Calculated properties

| Formula | Space group | Case | Functional | Total spin moment per cell [μ_B] |
|---|---|---|---|---|
| ZrO2 | Pnma | N substituting for O (3-fold site), 12.5% N | DFT-PBEsol | 1 |